Calculated properties

- TiN(100) (clean surface), reaction [C6H6N]* + WOCl4 → Cl* + [C6H6N]WOCl3 at a full inhibitor layer of aniline (bound by aniline → C6H6N* + ½ H2; 4.5 per nm²), in-plane cell area 1.78 nm², pressure of the gas 10 Pa: transition-state theory on rev-vdW-DF2//r²SCAN+rVV10 (remark: not checked against measurements; from a constrained structure, not a true saddle; in the adsorbed product the ligand only bridges to the surface; other bonds change too; the top may be a constrained point on the way into the layer; with estimated vibrations) log10 of the backward rate constant (s⁻¹) at 400 °C 4.6